Simulation summary

Calculations on Nb5B6 [Cmmm, orthorhombic] (with the a axis shorter than b) with DFT (r2SCAN) (remark: not checked against measurements) yield a product ρλ of resistivity and mean free path (constant mean free path, along a) of 11.6 ×10⁻¹⁶ Ω m², a product ρλ of resistivity and mean free path (constant mean free path, along b) of 12.4 ×10⁻¹⁶ Ω m², a product ρλ of resistivity and mean free path (constant mean free path, along c) of 13.9 ×10⁻¹⁶ Ω m² and a product ρλ of resistivity and mean free path (constant mean free path, averaged over directions) of 12.6 ×10⁻¹⁶ Ω m². With TASK, we obtain for CaAu2 [Imma, orthorhombic] (remark: not checked against measurements) a product ρλ of resistivity and mean free path (constant mean free path, along a) of 13.6 ×10⁻¹⁶ Ω m², a product ρλ of resistivity and mean free path (constant mean free path, along b) of 23.3 ×10⁻¹⁶ Ω m², a product ρλ of resistivity and mean free path (constant mean free path, along c) of 14.6 ×10⁻¹⁶ Ω m² and a product ρλ of resistivity and mean free path (constant mean free path, averaged over directions) of 16.2 ×10⁻¹⁶ Ω m². Calculations on Co2PdTa4Se12 [C2/m, monoclinic] (r2SCAN structure, axes b < a < c) with DFT (PBEsol) (remark: without dispersion, so weakly bound layers or chains may lie too far apart; its Fermi surface is small, so slight doping could change this greatly) yield a product ρλ of resistivity and mean free path (constant mean free path, from the conductivity's mean over directions) of 172 ×10⁻¹⁶ Ω m². With r²SCAN+SOC, we obtain for MoPt2-type WPt2 (remark: not checked against measurements) a product ρλ of resistivity and mean free path (constant mean free path, along a) of 5.20 ×10⁻¹⁶ Ω m², a product ρλ of resistivity and mean free path (constant mean free path, along b) of 11.8 ×10⁻¹⁶ Ω m², a product ρλ of resistivity and mean free path (constant mean free path, along c) of 23.7 ×10⁻¹⁶ Ω m² and a product ρλ of resistivity and mean free path (constant mean free path, averaged over directions) of 9.39 ×10⁻¹⁶ Ω m². Calculations on WNi4 [I4/m, tetragonal] with hybrid DFT (HSE06) (remark: not checked against measurements; this method has a lower state, which isn't used) yield a product ρλ of resistivity and mean free path (constant mean free path, along a) of 15.9 ×10⁻¹⁶ Ω m², a product ρλ of resistivity and mean free path (constant mean free path, along c) of 7.91 ×10⁻¹⁶ Ω m² and a product ρλ of resistivity and mean free path (constant mean free path, averaged over directions) of 11.9 ×10⁻¹⁶ Ω m².